We ran PBEsol on HSE06 geometries on Pt_Mg in B1 magnesium monoxide (charge -1, spin 1/2, about D4h symmetry, nucleus: Mg with 6 O at 1.89 to 2.14 Å, 4.34 Å from the atom with the most spin, mean of 2 alike) (remark: the isotropic part lacks core polarization) and found that its ²⁵Mg Fermi contact term a_iso is 1.28 MHz and its axial component b of the ²⁵Mg hyperfine tensor (A_∥ = A_iso + 2b) is 0.00 MHz.